- F⁻-induced scission of the Sn–O bond of Sn(OH)3-OSi(OH)3 (a model cluster for Sn silicate) in water, 3 further explicit waters, etchant at 1 mol/L, a path on which the metal first binds the new group: LC-ωPBE-D3(BJ)/SMD//B3LYP-D4 (remark: this method missed its lab check; includes the metal's uptake of water; the metal may hold too few waters; forms with a further bridge, which can be much lower, were left out) Gibbs energy of the reactant complex relative to the separated reactants (25 °C) -48.2 kJ/mol, Gibbs energy of the second transition state relative to the separated reactants (2 H transfers, 25 °C) -30.5 kJ/mol
- breaking of the Ga-O bond in a cluster model of Ga2O3, Ga(OH)F(H2O)-OGa(OH)2(H2O), on reaction with H3PO4 in the aqueous phase, 3 further explicit waters, etchant at 1 mol/L, a path on which the metal first binds the new group: PBE0-D3(BJ)/SMD//B3LYP-D4 (remark: this method missed its lab check; includes the metal's uptake of water; the metal may hold too few waters; forms with a further bridge, which can be much lower, were left out) Gibbs energy of the reactant complex relative to the separated reactants (25 °C) -50.1 kJ/mol, Gibbs energy of the first transition state relative to the separated reactants (Ga-O forms, 25 °C) -12.3 kJ/mol, Gibbs energy of the intermediate relative to the separated reactants (with the bond whole and a new group other than water on the metal, 25 °C) -59.8 kJ/mol, Gibbs energy of the second transition state relative to the separated reactants (Ga-O breaks, 25 °C) -11.1 kJ/mol, Gibbs energy of the product complex relative to the separated reactants (25 °C) -52.4 kJ/mol
- the aqueous oxidation of the Ge-Ge bond of GeH(GeH3)2-GeH3 (a cluster model of germanium) by H2O2 with HCl, 3 further explicit waters, etchant at 1 mol/L, its parts already together, one-step oxidation: LC-ωPBE-D3(BJ)/SMD//B3LYP-D4 (remark: this method missed its lab check) Gibbs energy of the reactant complex relative to the separated reactants (25 °C) 25.9 kJ/mol, Gibbs energy of the transition state relative to the separated reactants (2 Ge-O bonds form, Ge-Ge breaks, O-O breaks and H transfer, 25 °C) 179.0 kJ/mol, Gibbs energy of the product complex relative to the separated reactants (25 °C) -337.2 kJ/mol
- cleavage of the Si–N bond by aqueous OH⁻ in the Si(OH)3-N(CH3)SiH3 cluster model of SiCN, 3 further explicit waters, etchant at 1 mol/L, associative path: ωB97M-V/SMD//B3LYP-D4 (remark: this method missed its lab check) Gibbs energy of the reactant complex relative to the separated reactants (25 °C) -13.6 kJ/mol, Gibbs energy of the first transition state relative to the separated reactants (Si-O forms, 25 °C) 44.9 kJ/mol, Gibbs energy of the first intermediate relative to the separated reactants (adduct, 25 °C) 20.1 kJ/mol, Gibbs energy of the second transition state relative to the separated reactants (H transfer, 25 °C) 42.5 kJ/mol, Gibbs energy of the second intermediate relative to the separated reactants (adduct, 25 °C) 20.9 kJ/mol, Gibbs energy of the third transition state relative to the separated reactants (Si-N breaks, 25 °C) 30.6 kJ/mol
- the aqueous cleavage of the Si-N bond of Si(CH2SiH3)(OH)2-NHSiH3 (a cluster model of SiCN) by HF with H3PO4, 3 further explicit waters, etchant at 1 mol/L, its parts already together, associative path: LC-ωPBE-D3(BJ)/SMD//B3LYP-D4 (remark: this method missed its lab check) Gibbs energy of the reactant complex relative to the separated reactants (25 °C) 22.3 kJ/mol, Gibbs energy of the first transition state relative to the separated reactants (Si-F forms and H transfer, 25 °C) 46.5 kJ/mol, Gibbs energy of the intermediate relative to the separated reactants (adduct, 25 °C) -7.0 kJ/mol, Gibbs energy of the second transition state relative to the separated reactants (Si-N breaks, 25 °C) 3.9 kJ/mol, Gibbs energy of the product complex relative to the separated reactants (25 °C) -53.1 kJ/mol
- the aqueous cleavage of the Nb-O bond of NbO(OH)2-ONbO(OH)2 (a cluster model of Nb2O5) by H2O2 (keeping its O-O bond), 3 further explicit waters, etchant at 1 mol/L, a path on which the metal first binds the new group: PBE0-D3(BJ)/SMD//B3LYP-D4 (remark: this method missed its lab check; includes the metal's uptake of water; the metal may hold too few waters; forms with a further bridge, which can be much lower, were left out) Gibbs energy of the reactant complex relative to the separated reactants (25 °C) -7.7 kJ/mol, Gibbs energy of the second intermediate relative to the separated reactants (with the bond whole and a new group other than water on the metal, 25 °C) -4.7 kJ/mol, Gibbs energy of the third transition state relative to the separated reactants (H transfer, 25 °C) -5.0 kJ/mol
- the aqueous oxidation of the Si-Si bond of SiH2-Si on an edge of a ten-atom cage cut from silicon and capped with H, as on a (100) face (a cluster model of silicon) by H2O2 with HF, 3 further explicit waters, etchant at 1 mol/L, its parts already together, one-step oxidation: PBE0-D3(BJ)/SMD//B3LYP-D4 (remark: this method missed its lab check) Gibbs energy of the reactant complex relative to the separated reactants (25 °C) 29.1 kJ/mol, Gibbs energy of the transition state relative to the separated reactants (2 Si-O bonds form, Si-Si breaks, O-O breaks and 4 H transfers, 25 °C) 112.1 kJ/mol, Gibbs energy of the product complex relative to the separated reactants (25 °C) -422.8 kJ/mol
- the aqueous cleavage of the Sc-O bond of Sc(OH)2(H2O)-OSi(OH)3 (a cluster model of a silicate of Sc) by H2O2 (keeping its O-O bond), 3 further explicit waters, etchant at 1 mol/L, a path on which the metal first binds the new group: LC-ωPBE-D3(BJ)/SMD//B3LYP-D4 (remark: this method missed its lab check; includes the metal's uptake of water; the metal may hold too few waters; forms with a further bridge, which can be much lower, were left out) Gibbs energy of the reactant complex relative to the separated reactants (25 °C) -46.7 kJ/mol, Gibbs energy of the first transition state relative to the separated reactants (Sc-O forms, 25 °C) -11.9 kJ/mol, Gibbs energy of the first intermediate relative to the separated reactants (with the bond whole and a new group other than water on the metal, 25 °C) -32.0 kJ/mol, Gibbs energy of the second transition state relative to the separated reactants (2 H transfers, 25 °C) -16.5 kJ/mol, Gibbs energy of the second intermediate relative to the separated reactants (with the bond whole and a new group other than water on the metal, 25 °C) -43.6 kJ/mol, Gibbs energy of the third transition state relative to the separated reactants (2 H transfers, 25 °C) -15.8 kJ/mol
- the aqueous cleavage of the Si-O bond of Si(OSiH3)3-OH (a cluster model of SiO2) by water (helped by NH4⁺), 3 further explicit waters, etchant at 1 mol/L, associative path: PBE0-D3(BJ)/SMD//B3LYP-D4 (remark: this method missed its lab check) Gibbs energy of the reactant complex relative to the separated reactants (25 °C) 22.8 kJ/mol, Gibbs energy of the first transition state relative to the separated reactants (Si-O forms and 2 H transfers, 25 °C) 85.6 kJ/mol, Gibbs energy of the intermediate relative to the separated reactants (adduct, 25 °C) 84.6 kJ/mol, Gibbs energy of the product complex relative to the separated reactants (25 °C) 21.1 kJ/mol
- aqueous H2O2–H3O⁺ oxidation of the Si–Si bond of SiH(SiH3)2–SiH3 as a molecular model of silicon, 3 further explicit waters, etchant at 1 mol/L, its parts already together, one-step oxidation: ωB97M-V/C-PCM//B3LYP-D4 (remark: this method missed its lab check) Gibbs energy of the reactant complex relative to the separated reactants (25 °C) 34.5 kJ/mol, Gibbs energy of the transition state relative to the separated reactants (2 Si-O bonds form, Si-Si breaks, O-O breaks and 3 H transfers, 25 °C) 147.2 kJ/mol
- Al–As oxidation by Br2(aq) in AlAs modeled as the Al(OH)2(H2O)-AsH2 cluster, 3 further explicit waters, etchant at 1 mol/L, multistep oxidation: ωB97M-V/C-PCM//B3LYP-D4 (remark: this method missed its lab check; includes the metal's uptake of water; the metal may hold too few waters) Gibbs energy of the reactant complex relative to the separated reactants (25 °C) -2.2 kJ/mol, Gibbs energy of the first intermediate relative to the separated reactants (with the bond whole and no new group other than water on the metal after the oxidant has split, 25 °C) -207.9 kJ/mol, Gibbs energy of the second intermediate relative to the separated reactants (with the bond whole and no new group other than water on the metal after the oxidant has split, 25 °C) -200.3 kJ/mol, Gibbs energy of the third transition state relative to the separated reactants (Al-As breaks, 25 °C) -200.6 kJ/mol, Gibbs energy of the product complex relative to the separated reactants (25 °C) -272.7 kJ/mol
- Si–N scission reaction between F⁻ and a water-solvated silicon nitride cluster (Si(NH2)2(OH)-NHSiH3), 1 further explicit water, etchant at 1 mol/L, associative path: LC-ωPBE-D3(BJ)/SMD//B3LYP-D4 (remark: this method missed its lab check; with so few waters the separated reactants lie too high, so the etchant seems too reactive) Gibbs energy of the reactant complex relative to the separated reactants (25 °C) 1.4 kJ/mol, Gibbs energy of the first transition state relative to the separated reactants (Si-F forms, 25 °C) 34.0 kJ/mol, Gibbs energy of the first intermediate relative to the separated reactants (adduct, 25 °C) 16.1 kJ/mol, Gibbs energy of the second transition state relative to the separated reactants (H transfer, 25 °C) 50.4 kJ/mol, Gibbs energy of the second intermediate relative to the separated reactants (adduct, 25 °C) 52.5 kJ/mol, Gibbs energy of the product complex relative to the separated reactants (25 °C) 2.3 kJ/mol
- H3O⁺-promoted hydrolysis in water of the Ti-O bond in Ti(OSiH3)2(OH)-OSiH3, a cluster model of titanium silicate, 3 further explicit waters, etchant at 1 mol/L, hydrolysis: LC-ωPBE-D3(BJ)/SMD//B3LYP-D4 (remark: this method missed its lab check; includes the metal's uptake of water; the metal may hold too few waters; forms with a further bridge, which can be much lower, were left out) Gibbs energy of the reactant complex relative to the separated reactants (25 °C) 2.4 kJ/mol, Gibbs energy of the transition state relative to the separated reactants (Ti-O breaks, 25 °C) 53.9 kJ/mol, Gibbs energy of the product complex relative to the separated reactants (25 °C) 33.4 kJ/mol
- breaking of the Mo-O bond in a cluster model of MoO3, MoO2(OH)-OMoO2OH, on reaction with HCl in the aqueous phase, 3 further explicit waters, etchant at 1 mol/L, its parts already together, a path on which the metal first binds the new group: ωB97M-V/SMD//B3LYP-D4 (remark: this method missed its lab check; includes the metal's uptake of water; the metal may hold too few waters; forms with a further bridge, which can be much lower, were left out) Gibbs energy of the reactant complex relative to the separated reactants (25 °C) -10.7 kJ/mol, Gibbs energy of the first transition state relative to the separated reactants (Mo-Cl forms, 25 °C) 5.4 kJ/mol, Gibbs energy of the intermediate relative to the separated reactants (with the bond whole and a new group other than water on the metal, 25 °C) -19.1 kJ/mol, Gibbs energy of the second transition state relative to the separated reactants (Mo-O breaks and H transfer, 25 °C) 21.7 kJ/mol, Gibbs energy of the product complex relative to the separated reactants (25 °C) 3.9 kJ/mol
- Si–H bond cleavage in the silicon cluster model Si(SiH3)3-H by OH⁻ in aqueous solution, 1 further explicit water, etchant at 1 mol/L, associative path: ωB97M-V/SMD//B3LYP-D4 (remark: this method missed its lab check; with so few waters the separated reactants lie too high, so the etchant seems too reactive) Gibbs energy of the reactant complex relative to the separated reactants (25 °C) 28.1 kJ/mol, Gibbs energy of the first transition state relative to the separated reactants (Si-O forms, 25 °C) 32.2 kJ/mol, Gibbs energy of the intermediate relative to the separated reactants (adduct, 25 °C) 6.6 kJ/mol, Gibbs energy of the second transition state relative to the separated reactants (Si-H breaks and H transfer, 25 °C) 49.8 kJ/mol, Gibbs energy of the product complex relative to the separated reactants (25 °C) -59.5 kJ/mol
- Ge-Ge bond cleavage in GeH2(GeH3)-GeH3 (a cluster model of germanium) by HF2⁻ in aqueous solution, 6 further explicit waters, etchant at 1 mol/L, direct path with no adduct: ωB97M-V/SMD//B3LYP-D4 (remark: this method missed its lab check) Gibbs energy of the reactant complex relative to the separated reactants (25 °C) 29.6 kJ/mol, Gibbs energy of the intermediate relative to the separated reactants (with the bond broken and a new group on the center, 25 °C) 150.0 kJ/mol, Gibbs energy of the second transition state relative to the separated reactants (H transfer, 25 °C) 152.4 kJ/mol, Gibbs energy of the product complex relative to the separated reactants (25 °C) 30.9 kJ/mol
- cleavage of the silicon–bromine bond by aqueous F⁻ on a halogen-etched silicon surface modeled as a Si(SiH3)3–Br cluster, 2 further explicit waters, etchant at 1 mol/L, associative path: LC-ωPBE-D3(BJ)/SMD//B3LYP-D4 (remark: this method missed its lab check) Gibbs energy of the reactant complex relative to the separated reactants (25 °C) 32.0 kJ/mol, Gibbs energy of the intermediate relative to the separated reactants (adduct, 25 °C) -37.5 kJ/mol, Gibbs energy of the product complex relative to the separated reactants (25 °C) -46.8 kJ/mol
- oxidation of SiH3-H at its Si-H bond by HCl-containing aqueous H2O2, 3 further explicit waters, etchant at 1 mol/L, its parts already together, one-step oxidation: PBE0-D3(BJ)/SMD//B3LYP-D4 (remark: this method missed its lab check) Gibbs energy of the reactant complex relative to the separated reactants (25 °C) 26.9 kJ/mol, Gibbs energy of the transition state relative to the separated reactants (Si-O forms, H-O forms, Si-H breaks, O-O breaks and H transfer, 25 °C) 134.9 kJ/mol, Gibbs energy of the product complex relative to the separated reactants (25 °C) -409.7 kJ/mol
- Ge–Ge oxidation in GeH2(OH)–GeH3 (Ge cluster model) by ClO⁻(aq), 3 further explicit waters, etchant at 1 mol/L, multistep oxidation: PBE0-D3(BJ)/SMD//B3LYP-D4 (remark: this method missed its lab check) Gibbs energy of the reactant complex relative to the separated reactants (25 °C) 20.9 kJ/mol, Gibbs energy of the intermediate relative to the separated reactants (adduct, 25 °C) 37.1 kJ/mol, Gibbs energy of the second transition state relative to the separated reactants (Ge-O forms, Ge-Ge breaks and O-Cl breaks, 25 °C) 79.5 kJ/mol, Gibbs energy of the product complex relative to the separated reactants (25 °C) -320.7 kJ/mol
- the aqueous cleavage of the Si-Si bond of SiH(SiH3)2-SiH3 (a cluster model of silicon) by HF2⁻, 4 further explicit waters, etchant at 1 mol/L, associative path: ωB97M-V/C-PCM//B3LYP-D4 (remark: this method missed its lab check) Gibbs energy of the reactant complex relative to the separated reactants (25 °C) 32.3 kJ/mol, Gibbs energy of the first transition state relative to the separated reactants (Si-F forms and 2 H transfers, 25 °C) 74.1 kJ/mol, Gibbs energy of the intermediate relative to the separated reactants (adduct, 25 °C) 64.0 kJ/mol, Gibbs energy of the second transition state relative to the separated reactants (Si-Si breaks and 2 H transfers, 25 °C) 122.8 kJ/mol, Gibbs energy of the product complex relative to the separated reactants (25 °C) -46.1 kJ/mol
- breaking of the Si-O bond in a cluster model of SiO2, Si(OSiH3)F2-OSiH3, on reaction with H3PO4 in the aqueous phase, 1 further explicit water, etchant at 1 mol/L, associative path: LC-ωPBE-D3(BJ)/SMD//B3LYP-D4 (remark: this method missed its lab check) Gibbs energy of the reactant complex relative to the separated reactants (25 °C) 28.5 kJ/mol, Gibbs energy of the first transition state relative to the separated reactants (Si-O forms, 25 °C) 38.4 kJ/mol, Gibbs energy of the intermediate relative to the separated reactants (adduct, 25 °C) 32.4 kJ/mol, Gibbs energy of the second transition state relative to the separated reactants (Si-O breaks and H transfer, 25 °C) 49.1 kJ/mol, Gibbs energy of the product complex relative to the separated reactants (25 °C) 35.5 kJ/mol
- Si-O hydrolysis aided by F⁻ (aqueous, SiO2 modeled as the cluster SiF3-OSi(OH)3), 3 further explicit waters, etchant at 1 mol/L, associative path: r2SCAN-D4/SMD//B3LYP-D4 (remark: this method missed its lab check) Gibbs energy of the reactant complex relative to the separated reactants (25 °C) -6.3 kJ/mol, Gibbs energy of the first intermediate relative to the separated reactants (adduct, 25 °C) -35.2 kJ/mol, Gibbs energy of the second transition state relative to the separated reactants (Si-O forms, 25 °C) -0.1 kJ/mol, Gibbs energy of the second intermediate relative to the separated reactants (adduct, 25 °C) -13.3 kJ/mol, Gibbs energy of the third transition state relative to the separated reactants (H transfer, 25 °C) 0.2 kJ/mol, Gibbs energy of the third intermediate relative to the separated reactants (adduct, 25 °C) 3.3 kJ/mol
- acid attack by aqueous H3O⁺ on the silicon nitride model cluster SiF3-NHSiH3 with hydrolysis of its Si–N bond, 1 further explicit water, etchant at 1 mol/L, associative path: r2SCAN-D4/SMD//B3LYP-D4 (remark: this method missed its lab check; with so few waters the separated reactants lie too high, so the etchant seems too reactive) Gibbs energy of the reactant complex relative to the separated reactants (25 °C) 31.0 kJ/mol, Gibbs energy of the first transition state relative to the separated reactants (Si-O forms, 25 °C) 57.2 kJ/mol, Gibbs energy of the first intermediate relative to the separated reactants (adduct, 25 °C) 7.1 kJ/mol, Gibbs energy of the second transition state relative to the separated reactants (H transfer, 25 °C) 28.4 kJ/mol, Gibbs energy of the second intermediate relative to the separated reactants (adduct, 25 °C) 13.1 kJ/mol, Gibbs energy of the third transition state relative to the separated reactants (Si-N breaks and 2 H transfers, 25 °C) 42.0 kJ/mol
- the aqueous cleavage of the Si-Si bond of SiH(SiH3)2-SiH3 (a cluster model of silicon) by HF, 2 further explicit waters, etchant at 1 mol/L, direct path with no adduct: ωB97M-V/SMD//B3LYP-D4 (remark: this method missed its lab check) Gibbs energy of the reactant complex relative to the separated reactants (25 °C) 31.9 kJ/mol, Gibbs energy of the transition state relative to the separated reactants (Si-F forms, Si-Si breaks and 3 H transfers, 25 °C) 134.6 kJ/mol, Gibbs energy of the product complex relative to the separated reactants (25 °C) -41.7 kJ/mol